Calculated properties

In3PAsSb (space group Imm2) was studied in GGA-PBE, where its longest distance from Sb to its first shell of neighbours equals 2.820 Å.
InSb (indium antimonide) (space group Pmmn) (-1.5% uniaxial strain along [100]) was studied in GGA-PBE, where its longest distance from Sb to its first shell of neighbours equals 3.311 Å.
Within GGA-PBE, ZrSb2 (zirconium diantimonide) (space group Fddd) is found to have a longest distance from Sb to its first shell of neighbours of 3.233 Å.
Within PBE+D3(BJ), Bi2Sb2S3Te3 (space group Cm) (+2% biaxial strain in the (010) plane) is found to have a longest distance from Sb to its first shell of neighbours of 2.790 Å and a strain normal to the (010) plane of -1.104 %.